First-principles data

Task: estimate the GGA-PBE result for BaAuBi (P63/mmc).
Answer: modulus of rigidity (Hill average) 21.13 GPa, isotropic Young's modulus in the Voigt–Reuss–Hill (VRH) scheme 53.69 GPa, C11 88.22 GPa, C12 42.41 GPa, C13 17.23 GPa and C33 47.95 GPa